Formula	Space group	Case	Method	Remark	Result
In3Ga5Se5S3	P3m1	-0.75% biaxial strain in the (0001) plane	HSE06+D3(BJ)	-	calculated minimum vertical band gap 1.796 eV; elastic strain energy 1.022 meV/atom; direction-averaged in-plane stress σ$_{ip}$ (positive for tension) -0.909 GPa
Sn$_{2}$ZnZr	P4/mmm, no. 123	-	PET-OMat-S (machine-learned potential)	without LO-TO splitting	top zone-centre optical mode 176 cm^-1